First-principles data

Formula; System; Functional; Remark; Lower limit of log10 of the uptake rate on Co(0001) over that on SiO2 (250 °C); Lower limit of log10 of the uptake rate on Co(0001) over that on SiO2 (350 °C); Upper limit of log10 of the uptake rate on Co(0001) over that on SiO2 (250 °C); Upper limit of log10 of the uptake rate on Co(0001) over that on SiO2 (350 °C)
clean Co(0001) compared with amorphous SiO2 with an OH density of 4.1 nm⁻²; "initial uptake of tricarbonyl(trimethylenemethane)ruthenium after the inhibitor 3-hexyne (100 Pa; a full layer wherever it stays), p_precursor = 10 Pa"; transition-state theory on r2SCAN+rVV10 (no better than guessing on published processes); "this method missed its lab check on sticking probabilities; first steps on ideal surfaces, not a film's selectivity; one patch of a glass that a learned potential made; the limits are for a further step that takes 1 s or no time; the reference surface relaxed to a lower form; the slab has a lower form; this approach missed its lab check on selectivity; uptake on Co(0001) is rough"; -17.1; -14.5; -15.6; -11.2